{"formula": "nitrogen diffusing along a symmetric Σ3 (111)[1-10] tilt boundary in FCC iridium", "xc": "RPBE", "remark": "the same calculation in r2SCAN missed its lab check", "relative energy of substitutional N, referenced to the most stable N state there [eV]": 0.70, "interstitial nitrogen energy relative to the most stable nitrogen state there [eV]": 0.00}
{"formula": "N diffusion along the (10-11)[1-210] symmetric tilt grain boundary in hcp Ti", "xc": "r2SCAN", "remark": "this method missed its lab check", "relative energy of substitutional N, referenced to the most stable N state there [eV]": 1.59, "interstitial nitrogen energy relative to the most stable nitrogen state there [eV]": 0.00}